First-principles data

[RPBE] the Σ29 (423)[11-2] symmetric tilt grain boundary in CsCl-type IrAl (remark: not checked against measurements): grain boundary energy per unit area = 1.314 J m⁻²
[HSE06] HfZrO4 (P-1), interstitial B, an ordered alloy (remark: a lower state may be missing; a charge may not be stable; the host's gap may be too narrow; this method missed its lab check): charge-state transition level (0/+) referenced to the VBM = 4.81 eV, charge-state transition level (0/+) under the CBM = 0.64 eV, charge-state transition level (-/0) referenced to the VBM = 4.86 eV, charge-state transition level (-/0) under the CBM = 0.59 eV
[ωB97M(2)//PBE0-D3(BJ)] gas-phase reaction Al(EtCp)Cl2 → AlHCl2 + cyclo[C(CHCH3)CHCHCHCH] (remark: not checked against measurements): 298 K enthalpy of reaction = 189.8 kJ mol⁻¹
[r²SCAN+rVV10] monoclinic Hf0.5Zr0.5O2 (P21/c) with Al on 6.25% of its metal sites, 1.56% of its O sites vacant as charge compensation and an extra 1.56% vacant without it, zero stress, one Hf15Zr15Al2O62 special quasirandom structure (SQS) (remark: not checked against measurements): ΔE relative to the polar Pca2_1 phase = -13.5 meV per formula unit
[rev-vdW-DF2] Cl in place of one Si atom in the top plane of the Co/Si-terminated CoSi2(110) surface, Cl relaxes off the site (remark: this method missed its lab check on pure metals; metastable, as the impurity lies lower away from the site): E_f(Cl_Si) vs. HCl(g) − 0.5 H2(g) and solid Si = 0.26 eV, impurity segregation energy, E(this site) − E(same site type 3.8 Å deep) = -2.76 eV
[ωB97X-D3(BJ)] gaseous MoCl2(OMe)⁺, triplet, cation of: dichloro(methoxo)molybdenum: distance between the central Mo atom and a coordinating Cl atom = 2.185 Å, interatomic distance d(Mo-O) = 1.741 Å, Cl-Mo-Cl bond angle = 113 degrees, angle Cl-Mo-O = 123 degrees
[harmonic transition-state theory on RPBE//rev-vdW-DF2] step in which adsorbed CH3CH(CH3)NCHCNC(CH3)CH3 and adsorbed O react to give adsorbed CH3CH(CH3)NCHCNC(CH2)CH3 and adsorbed OH on Ni(111): log10 of the forward rate constant in s⁻¹ at 200 °C, per site at unit coverages = 2.3, log10 of the forward rate constant in s⁻¹ at 300 °C, per site at unit coverages = 4.0, log10 of the forward rate constant in s⁻¹ at 400 °C, per site at unit coverages = 5.2, log10 of the reverse rate constant in s⁻¹ at 300 °C, per site at unit coverages = 11.0
[ωB97X-D3(BJ)] transition state of the gas-phase ligand exchange Ni(CH2CHCH2)Cp + Al(CH3)2Cl → NiCpCl + Al(CH2CHCH2)(CH3)2, reaction step 1 of 2 on the singlet potential energy surface (remark: spin-contaminated): magnitude of the imaginary vibrational frequency = 114 cm^-1, additional inter-reactant Ni–Al bond distance = 2.81 Å, Mayer bond order of the additional Ni–Al bond between the two reactants = 0.12, Hirshfeld group charge Q of the atoms originating from the first reactant = 0.25 e, magnitude of the net spin population on the first reactant's atoms = 0.00
[LAK with a full core hole on r²SCAN geometries] amorphous mixed oxide of indium, gallium and zinc in the atomic proportions 1:1:4, O atom (neighbours Zn at 1.89 Å (which has 3 O), Zn at 2.05 Å (5 O), Zn at 2.06 Å (4 O), Zn at 2.15 Å (4 O); 2.86 Å from the defect) at an O vacancy (charge 0; the missing O was bonded to 4 Zn; nearest metals Zn at 1.7 Å, Zn at 1.8 Å, Zn at 2.0 Å, Zn at 2.1 Å and Zn at 2.8 Å) (remark: such values missed their lab check; a learned potential made the glass): O K-edge NEXAFS onset shift referenced to the same atom without the defect = -0.25 eV, O K-edge absorption centroid shift relative to the same atom without the defect = -0.11 eV
[DD-PBE0] interstitial F in amorphous In-Ga-Zn oxide (In:Ga:Zn = 1:3:6), at a site where it rests at charge -1 as a fluoride ion, with F bonded to Zn at 2.06 Å, Zn at 2.10 Å, Zn at 2.23 Å, Fermi level at the conduction band minimum, against ½F2 (remark: a learned potential made the glass; not checked against measurements; one site in one model): energy of formation for charge state -1 = -4.14 eV
[ωB97M-V//ωB97X-D3(BJ)] gas-phase dissociative ionization e⁻ + Hf(NMe2)2(OiPr) → Hf(NMe2)(OiPr) + NMe2⁺ + 2 e⁻ (remark: not checked against measurements; a ground state's spin is unsure; the ion is taken intact, though it has a lower isomer): thermochemical reaction threshold ΔE(0 K) = 12.46 eV
[r²SCAN+rVV10] bare Mo(110) surface, C atom (bonded to 2 C and N, and to Mo of the surface; C-C 1.41 to 1.45 Å, C-N 1.43 Å, C-surface Mo 2.47 Å) of intact adsorbed benzotriazole, surface coverage 0.89 nm⁻²: z coordinate relative to the highest non-hydrogen atom of the slab without adsorbate = 2.1 Å